Calculated properties

Q: What does HSE12 give for BaSrCl4 [R-3m, #166]?
A: The computed energy band gap is 7.04 eV.

Q: What does r2SCAN give for K4Br2IClF4 [Amm2, #38]?
A: The harmonic average of the effective mass of holes over crystal directions is 1.790 m_e.

Q: What does OFR2 give for LaTaO4 [Cmc21, #36]?
A: The computed direct band gap is 3.673 eV.

Q: What does r2SCAN give for Au2InGaSe4 [I-42m]?
A: The lowest Γ-point phonon frequency excluding acoustic modes (imaginary reported as negative) is -32.74 cm^-1.

Q: What does WC give for PdNiO2 [R-3m, #166]?
A: The volume is 10.5 Å^3/atom.

Q: What does HSE06 give for NaIrTe2 [P-3m1, #164]?
A: The bulk modulus K is 52 GPa.

Q: What does HSE06 give for CdHg2ZnTe4 [P-4m2, #115] (biaxial ε_∥ = +1%, (110) plane)?
A: The computed energy band gap is 0.68 eV.

Task: estimate the HSE06 result for HfTaMo2 [P4/mmm].
Answer: bulk modulus K 199 GPa

Task: estimate the r2SCAN result for SiH3I [Pmn21, #31].
Answer: computed energy band gap 4.16 eV

Q: What does PBEsol give for MgGa2HfO6 [R3, #146] (-2.4% [11-20] uniaxial strain)?
A: The static k value is 15.6.

Q: What does HSEsol give for VZrPtS6 [P3m1, #156]?
A: The computed energy band gap is 0.00 eV.

Task: estimate the PBEsol result for LaRhPt [Imma, #74].
Answer: lowest Γ-point phonon frequency excluding acoustic modes (imaginary reported as negative) 62.04 cm^-1, λ_ep 0.473 and 300 K electron mean free path 3.817 nm